Calculated properties

Rb₂ZnGeSe₄ [P4₂/mcm]; PET-OMAD-S (machine-learned potential); compression modulus 28 GPa
Pt₄Si [P4/nmm]; MACE-MPA-0 (machine-learned potential); compression modulus 218 GPa
Mg₃PN₃ [P6₃/mmc]; DFT-PBEsol; compression modulus 101 GPa
RbBrF6 [R-3m], on the lattice of CsBrF6; DFT-r2SCAN; compression modulus 8 GPa
K₅AgO₂Se [P4/mmm]; DFT-r2SCAN; compression modulus 26 GPa
In₃BAs₄ [Cm]; DFT-PBEsol; compression modulus 66 GPa
WZn₇ [Fm3̄m]; DFT-PBEsol; compression modulus 127 GPa
Sb3As5O14 [P-1]; SevenNet-l3i5+D3(BJ) (machine-learned potential); compression modulus 31 GPa
Tl₄WO₅ [I4]; SevenNet-l3i5 (machine-learned potential) (remark: doubtful); compression modulus 28 GPa
Ti₅Ru₃ [P4/mmm]; DFT-HSE06; compression modulus 198 GPa
Cd5Zn3Se6Te2 [R3m]; Stillinger-Weber (force field); compression modulus 56 GPa
K2Na2PoTe [P4/nmm]; PET-MAD-S 1.6+D3(BJ) (machine-learned potential); compression modulus 19 GPa
CoNi6AgAl8 [Cmmm]; PET-OMat-S (machine-learned potential); compression modulus 150 GPa
SrCa₃O₄ [Pm3̄m]; PBEsol+D3; compression modulus 111 GPa
K₂AgAuTe₂ [P6̄m2]; MACE-MPA-0 (machine-learned potential); compression modulus 23 GPa
CsTlHg₂Sb₂ [P3̄m1]; MACE-MPA-0 (machine-learned potential); compression modulus 20 GPa